With r2SCAN ΔSCF on r2SCAN+rVV10 geometries, we obtain for a surface Ta atom (bonded to 10 Ta, and to 2 C of the adsorbate; 0.1 Å above the adsorbate-free surface's top heavy atom; one of 3 alike) beside the adsorbed product of the step RuCp2 → Ru(C5H5)* + C5H5* on Ta(110) (clean surface) (surface coverage 0.81 nm⁻²) (remark: its lab check passed, but had no case like this; the product may have lower forms) a Ta 4f7/2 BE (vs. EF, one-point calibration to experiment) of 22.23 eV, a binding energy offset of the tantalum 4f7/2 photoemission peak from the substrate's own peak of 0.66 eV, an initial-state contribution to the Ta 4f7/2 core-level shift relative to the substrate peak of 0.71 eV and a relaxation contribution to the Ta 4f7/2 chemical shift with respect to the substrate peak of -0.05 eV.